Calculated properties

tetragonal Co6LaAs2 (space group P4/mmm, No. 123) | PBEsol+DMFT | largest long-lived d-shell local moment in the paramagnetic state 1.325 μ_B | highest instantaneous on-site magnetic moment of the d electrons 1.785 μ_B | mass enhancement factor 2.728
cubic RuY (space group Pm-3m, No. 221), uniaxial strain ∥ [111]: -2.25% | PBEsol+DMFT | largest long-lived d-shell local moment in the paramagnetic state 0.108 μ_B | highest instantaneous on-site magnetic moment of the d electrons 1.436 μ_B | mass enhancement factor 1.122